First-principles data

Within TASK, ordered LaZr0.5Ti0.5O2N in P2_1, monoclinic is found to have a computed energy difference ΔEg between the smallest direct and fundamental band gaps in TASK of 0.00 eV.
Within DFT (PBEsol), Cs2Rb4O in I4_1/acd, tetragonal is found to have a D_calc of 2.32 g cm⁻³ and a N(EF) of 0.57 per eV per atom.
MgTi2Ge2O9 in C2/c was studied in DFT (r2SCAN), where its volume per atom equals 9.9 A^3/atom.
Within DFT (PBEsol), YBeAl in P-6m2, hexagonal is found to have a magnetic moment per atom of 0.00 Bohr magnetons per atom.